{"formula": "NbNi9In2", "sg": "P4/mmm", "xc": "r²SCAN", "electric field gradient (EFG) Vzz at niobium nuclei [×10²¹ V/m²]": 1.75, "Nb-site field-gradient asymmetry parameter": 0.00, "size of the Nb NMR quadrupolar coupling CQ [MHz]": 13.6, "max. NQR freq. (Nb) [MHz]": 2.26, "electric field gradient (EFG) Vzz at indium nuclei [×10²¹ V/m²]": 0.46, "In-site field-gradient asymmetry parameter": 0.00}
{"formula": "YRh2B2", "sg": "I4/mmm", "xc": "r²SCAN", "electric field gradient (EFG) Vzz at yttrium nuclei [×10²¹ V/m²]": -9.97, "Y-site field-gradient asymmetry parameter": 0.00, "electric field gradient (EFG) Vzz at rhodium nuclei [×10²¹ V/m²]": 6.46, "Rh-site field-gradient asymmetry parameter": 0.00, "electric field gradient (EFG) Vzz at boron nuclei [×10²¹ V/m²]": 0.82, "B-site field-gradient asymmetry parameter": 0.00}
{"formula": "kuksite (Pb3Zn3(TeO6)(PO4)2)", "xc": "r²SCAN", "electric field gradient (EFG) Vzz at phosphorus nuclei [×10²¹ V/m²]": -1.69, "P-site field-gradient asymmetry parameter": 0.00, "electric field gradient (EFG) Vzz at tellurium nuclei [×10²¹ V/m²]": 0.171, "Te-site field-gradient asymmetry parameter": 0.00}
{"formula": "Mg2Ag5Ga", "sg": "Pbam", "xc": "r²SCAN", "electric field gradient (EFG) Vzz at magnesium nuclei [×10²¹ V/m²]": -0.29, "Mg-site field-gradient asymmetry parameter": 0.32, "size of the Mg NMR quadrupolar coupling CQ [MHz]": 1.40, "max. NQR freq. (Mg) [MHz]": 0.412, "electric field gradient (EFG) Vzz at gallium nuclei [×10²¹ V/m²]": 2.02, "Ga-site field-gradient asymmetry parameter": 0.41}
{"formula": "Mg2IrPt", "sg": "P4/mmm", "xc": "r²SCAN", "electric field gradient (EFG) Vzz at magnesium nuclei [×10²¹ V/m²]": 0.13, "Mg-site field-gradient asymmetry parameter": 0.00, "size of the Mg NMR quadrupolar coupling CQ [MHz]": 0.647, "max. NQR freq. (Mg) [MHz]": 0.194}
{"formula": "Cr2SiO6", "sg": "Pnnm", "xc": "r2SCAN+U", "electric field gradient (EFG) Vzz at chromium nuclei [×10²¹ V/m²]": 5.00, "Cr-site field-gradient asymmetry parameter": 0.36, "size of the Cr NMR quadrupolar coupling CQ [MHz]": 18.1, "max. NQR freq. (Cr) [MHz]": 9.27, "electric field gradient (EFG) Vzz at silicon nuclei [×10²¹ V/m²]": -2.75, "Si-site field-gradient asymmetry parameter": 0.24}
{"formula": "Eu2Sc2Ge2O", "sg": "I4/mmm", "xc": "r²SCAN", "electric field gradient (EFG) Vzz at europium nuclei [×10²¹ V/m²]": 2.44, "Eu-site field-gradient asymmetry parameter": 0.00, "size of the Eu NMR quadrupolar coupling CQ [MHz]": 53.2, "max. NQR freq. (Eu) [MHz]": 16.0, "electric field gradient (EFG) Vzz at scandium nuclei [×10²¹ V/m²]": -2.30, "Sc-site field-gradient asymmetry parameter": 0.22}
{"formula": "ZrCr2Al4", "sg": "I4/mmm", "xc": "r²SCAN", "electric field gradient (EFG) Vzz at zirconium nuclei [×10²¹ V/m²]": 1.71, "Zr-site field-gradient asymmetry parameter": 0.00, "size of the Zr NMR quadrupolar coupling CQ [MHz]": 7.29, "max. NQR freq. (Zr) [MHz]": 2.19, "electric field gradient (EFG) Vzz at chromium nuclei [×10²¹ V/m²]": -3.01, "Cr-site field-gradient asymmetry parameter": 0.00}
{"formula": "La2TiIr3P4", "sg": "P-4m2", "xc": "r²SCAN", "electric field gradient (EFG) Vzz at lanthanum nuclei [×10²¹ V/m²]": 2.84, "La-site field-gradient asymmetry parameter": 0.67, "size of the La NMR quadrupolar coupling CQ [MHz]": 14.2, "max. NQR freq. (La) [MHz]": 2.89, "electric field gradient (EFG) Vzz at titanium nuclei [×10²¹ V/m²]": 1.82, "Ti-site field-gradient asymmetry parameter": 0.00}
{"formula": "HfCuSi", "sg": "I4/mmm", "xc": "r²SCAN", "electric field gradient (EFG) Vzz at hafnium nuclei [×10²¹ V/m²]": -0.62, "Hf-site field-gradient asymmetry parameter": 0.00, "size of the Hf NMR quadrupolar coupling CQ [MHz]": 50.5, "max. NQR freq. (Hf) [MHz]": 10.8, "electric field gradient (EFG) Vzz at copper nuclei [×10²¹ V/m²]": 1.61, "Cu-site field-gradient asymmetry parameter": 0.66}
{"formula": "Cs2PtH4F10", "sg": "P21/c", "xc": "r²SCAN", "electric field gradient (EFG) Vzz at cesium nuclei [×10²¹ V/m²]": 2.93, "Cs-site field-gradient asymmetry parameter": 0.11, "size of the Cs NMR quadrupolar coupling CQ [MHz]": 0.243, "max. NQR freq. (Cs) [MHz]": 0.052}
{"formula": "CaCuO2", "sg": "Cmmm", "xc": "r²SCAN", "electric field gradient (EFG) Vzz at calcium nuclei [×10²¹ V/m²]": -1.16, "Ca-site field-gradient asymmetry parameter": 0.97, "size of the Ca NMR quadrupolar coupling CQ [MHz]": 1.15, "max. NQR freq. (Ca) [MHz]": 0.220, "electric field gradient (EFG) Vzz at copper nuclei [×10²¹ V/m²]": 0.56, "Cu-site field-gradient asymmetry parameter": 0.07}
{"formula": "Mg3RhPd2In3", "sg": "P-62m", "xc": "r²SCAN", "electric field gradient (EFG) Vzz at indium nuclei [×10²¹ V/m²]": -10.6, "In-site field-gradient asymmetry parameter": 0.40, "size of the In NMR quadrupolar coupling CQ [MHz]": 198, "max. NQR freq. (In) [MHz]": 32.5}
{"formula": "Ag5In2", "sg": "Cccm", "xc": "r²SCAN", "electric field gradient (EFG) Vzz at indium nuclei [×10²¹ V/m²]": -7.17, "In-site field-gradient asymmetry parameter": 0.60, "size of the In NMR quadrupolar coupling CQ [MHz]": 134, "max. NQR freq. (In) [MHz]": 21.6}
{"formula": "C5H7N3OS", "sg": "P-1", "xc": "r2SCAN+rVV10", "electric field gradient (EFG) Vzz at oxygen nuclei [×10²¹ V/m²]": 15.8, "O-site field-gradient asymmetry parameter": 0.92, "size of the O NMR quadrupolar coupling CQ [MHz]": 9.80, "max. NQR freq. (O) [MHz]": 2.63, "electric field gradient (EFG) Vzz at sulfur nuclei [×10²¹ V/m²]": -22.2, "S-site field-gradient asymmetry parameter": 0.83}
{"formula": "KTlO", "sg": "C2/m", "xc": "r²SCAN", "electric field gradient (EFG) Vzz at potassium nuclei [×10²¹ V/m²]": -0.77, "K-site field-gradient asymmetry parameter": 0.55, "size of the K NMR quadrupolar coupling CQ [MHz]": 1.12, "max. NQR freq. (K) [MHz]": 0.586, "electric field gradient (EFG) Vzz at thallium nuclei [×10²¹ V/m²]": -32.0, "Tl-site field-gradient asymmetry parameter": 0.21}